Calculated properties

## freestanding nanosheet of polar Pmn2_1-phase HfO2 with (110) faces and 5 cation layers, Miller indices referred to a 3.4 × 5.1 × 3.8 Å cell, under -1.5% biaxial strain, clean surfaces
r2SCAN+rVV10 results
remark: not checked against measurements; the k-mesh can miss a band edge
E_vac − E_CBM(bulk) averaged over both faces: 2.94 eV